Computed values

Formula & Functional & Energy spacing of the two uppermost valence bands [eV] \\
\hline
hexagonal cadmium telluride & r²SCAN+rVV10 & 0.00 \\